{"compound": "rutile-type TiO₂ with 4 substitutional Al on the Ti sublattice and 2 vacancies on the O sublattice per 12-formula-unit cell", "system": "one quasi-random cell, stress-free, space group Pm, the ideal rutile cell's axes a ≤ b", "method": "LDA", "remark": "not checked against measurements", "unit cell parameter a [Å]": 4.501, "lattice parameter b [Å]": 4.501, "cell length c [Å]": 2.913, "unit-cell volume per formula unit (V/Z) [Å^3]": 29.47, "greatest deviation of any interaxial angle from 90° [°]": 2.8}
{"compound": "polar orthorhombic (Pca21) Hf₀.₅Zr₀.₅O₂ with Si on 6.25% of the cation sites", "system": "(111) thin film, in-plane biaxial strain -1%, one Hf₁₅Zr₁₅Si₂O₆₄ quasirandom supercell, homogeneous ferroelectric switching along the Pbcm path in which O²⁻ penetrates the cation planes", "method": "r2SCAN+rVV10", "remark": "this method missed its lab check; real films switch at far lower fields", "intrinsic coercive field from max. dE/dP along the path, forward switching [MV/cm]": 20.1, "intrinsic coercive field from the maximum slope of the switching path, backward [MV/cm]": 22.2}
{"compound": "In-doped wurtzite Al₀.₈₃Sc₀.₁₇N with In on 8.33% of cation sites", "system": "fully relaxed, single Al₃₆Sc₈In₄N₄₈ SQS, single domain", "method": "LDA", "remark": "not checked against measurements", "e33 [C/m2]": 1.98, "e31 [C/m2]": -0.71, "e15 [C/m2]": -0.35, "e31,eff of a substrate-clamped thin film [C/m2]": -1.65}
{"compound": "Pt(CH3C(O)CHC(CH2)O)(acac) adsorbed on Si-terminated PtSi(011) (axes b < a < c)", "system": "acac: acetylacetonate", "method": "optB88-vdW//rev-vdW-DF2", "remark": "the same calculation in rev-vdW-DF2 missed its lab check", "E_f (vs. Pt(s), CH₄(g), H₂O(g), H₂(g)) [eV]": 7.61}
{"compound": "CH₃NCH/Al₃Ta(110) (Al-terminated)", "method": "rev-vdW-DF2", "q_ads (Bader) [e]": -0.90, "ΔΦ upon adsorption (1 adsorbate per 1.4 nm²) [eV]": -0.40, "highest harmonic vibrational frequency of the adsorbate [1/cm]": 3008}
{"compound": "gaseous SiHFClI", "system": "name: chlorofluoroiodosilane", "method": "binary-encounter-Bethe (BEB) theory on Hartree-Fock orbitals with an ωB97M-V threshold", "remark": "not checked against measurements", "total electron ionization cross section at 100 eV [Å²]": 11.1, "total electron ionization cross section at 200 eV [Å²]": 8.55, "total electron ionization cross section at 500 eV [Å²]": 4.93, "total electron ionization cross section at 1000 eV [Å²]": 2.97}
{"compound": "Mo(CH₂CHCH₂)(CO)₂(a) → Mo(CO)₂(a) + CH₂CHCH₂(a) on the molybdenum (110) surface", "method": "rev-vdW-DF2", "remark": "the barrier may be too low, as DFT didn't follow the whole path", "length of the breaking Mo-C bond in the transition state [Å]": 3.71, "absolute value of the transition-state imaginary frequency, frozen slab [1/cm]": 93, "total net Bader charge of the adsorbed species in the TS geometry [e]": -2.77, "ΔZPE‡ (forward) [eV]": -0.03}
{"compound": "adsorbed Cl atom on suspended monolayer SnS with the puckered, black-phosphorus-like structure", "method": "HSE06", "charge state with the lowest formation energy at midgap E_F [e]": -1, "maximum stable charge state [e]": 1, "minimum stable defect charge q_min [e]": -1}
{"compound": "*SiH₂I → *SiHI + *H on the Co/Si-terminated CoSi(100) facet", "method": "harmonic transition-state theory on RPBE//rev-vdW-DF2", "remark": "a bond is so stretched that an adsorbate may be little more than its pieces", "log10 k_b (s⁻¹ per site, unit coverages) at 300 °C": 12.4}
{"compound": "amorphous HfO2 with 6.7 OH per nm²", "system": "reaction OH* + Si(nBu)(OH)3 → C4H11O3Si* + H2O (Si(nBu)(OH)3 = butyltrihydroxysilane), 1.19 nm² cell, gas at 10 Pa", "method": "transition-state theory on r2SCAN+rVV10", "remark": "this method missed its lab check on sticking probabilities; a lower path may exist; one patch of a glass that a learned potential made; with estimated vibrations", "log10 of the net rate per site in s⁻¹ at 150 °C, ignoring competing reactions": 4.3, "log10 of the net rate per site in s⁻¹ at 250 °C, ignoring competing reactions": 4.3, "log10 of the net rate per site in s⁻¹ at 350 °C, ignoring competing reactions": 4.3, "log10 of the net rate per site in s⁻¹ at 450 °C, ignoring competing reactions": 4.2}
{"compound": "aqueous reaction Si(NH₂)₃-NHSi(OH)₃ + HF + H₃O⁺ (Si–N cleavage, silicon nitride cluster model)", "system": "explicit solvation by 3 extra waters, 1 molar etchant in preassociated form, associative channel", "method": "LC-ωPBE-D3(BJ)/SMD//B3LYP-D4", "remark": "this method missed its lab check; the change with temperature is unreliable; probably overstates the barrier, as another protonated group would leave first; another path, with a much lower barrier, may be taken instead; ωB97M-V's Si-N barriers are far below those from measured etch rates", "decadic logarithm of the Eyring–Polanyi rate per bond in s⁻¹ at 80 °C with the pre-formed etchant complex at 1 mol dm⁻³": 2.8}
{"compound": "4H-carborundum", "system": "Pt_C, 1×10²⁰ cm⁻³ neutral defects on carbon k sites in 4H, averaged over crystal directions", "method": "HSE06 (partly with r2SCAN force constants) + T-matrix and Boltzmann transport", "remark": "the same calculation in r2SCAN missed its lab check; from a small supercell, whose images affect the defect strongly", "κ_L (300 K, defect mass perturbation only) [W m-1 K-1]": 135, "lattice thermal conductivity κ_L at 300 K including only the force-constant perturbation of the defect [W m-1 K-1]": 233}
{"compound": "reaction H2O* + I* → HI* + OH* on RhAl(110)", "method": "non-spin-polarized r2SCAN+rVV10//rev-vdW-DF2 in VASP", "remark": "the same calculation in rev-vdW-DF2 missed its lab check; these minima needn't be the lowest", "E_TS − E_min, with min the local minimum just before the transition state [eV]": 1.335, "reverse reaction barrier, E_b,rev, from the minimum reached by downhill relaxation from the TS to the product side [eV]": 0.018}
{"compound": "hydrogenated amorphous silicon carbonitride (SiCN:H) with 21% H (modelled as Si46N32C26H28)", "system": "reaction Si-H + NH3 → Si-NH2 + H2 of one molecule with one Si-H bond, at one 1.47 Å bond picked as typical, with the attacked Si bonded to 1 H, 2 N and 1 C, and the leaving H to 1 Si", "method": "transition-state theory on r2SCAN+rVV10", "remark": "not checked against measurements; the glass is a bond-switching model; other bonds change too; the highest of 2 saddles; no tunnelling or back reaction", "lg A at 25 °C (prefactor A in s⁻¹, incl. ZPVE contribution)": 12.8, "lg A at 400 °C (prefactor A in s⁻¹, incl. ZPVE contribution)": 12.5, "lg A at 900 °C (prefactor A in s⁻¹, incl. ZPVE contribution)": 12.4}
{"compound": "indium gallium zinc oxide", "space_group": "P2/m, monoclinic", "system": "V_O-Zn_Ga complex, ordered-cation model, O site with local environment Ga×2, Zn×2, mean 1.99 Å, N↑ − N↓ equivalent to 1 μB at q = 0 and 0 μB at q = -1", "method": "HSE06 + one-dimensional multiphonon theory", "remark": "one charge is never the lowest (negative U); such values missed their lab check badly, and real capture can be far faster", "direct multiphonon-emission cross section for conduction-band electron capture at 300 K, q = 0 [cm²]": 2e-16, "direct multiphonon-emission cross section for conduction-band electron capture at 150 K, q = 0 [cm²]": 1.5e-18, "direct multiphonon-emission cross section for conduction-band electron capture at 450 K, q = 0 [cm²]": 1.3e-15, "C_n (300 K, direct multiphonon capture, defect charge q = 0 before capture) [cm³/s]": 4.8e-09, "apparent activation energy for thermally activated electron capture, from σ_n(T) near 300 K, capture at charge 0 [eV]": 0.14}
{"compound": "clean, flat fcc Ir(331) surface", "system": "(1×1) surface cell", "method": "r2SCAN + Boltzmann transport", "remark": "this method missed its lab check", "surface diffuseness 1 − p (0 = fully specular)": 0.815, "one surface's contribution to (ρ − ρ_0)d in a thick film, averaged over all current directions [μΩ cm nm]": 5.47, "thickness-normalized surface resistivity contribution, Δρ·t per surface, thick film, [11̄0] current direction [μΩ cm nm]": 3.34, "thickness-normalized surface resistivity contribution, Δρ·t per surface, thick film, [116̄] current direction [μΩ cm nm]": 7.61, "diffuse scattering fraction 1 - p before relaxation (0 for specular scattering)": 0.751, "resistivity size-effect coefficient per surface, Δρ × t, thick-film limit, diffuse limit (p = 0) [μΩ cm nm]": 6.72}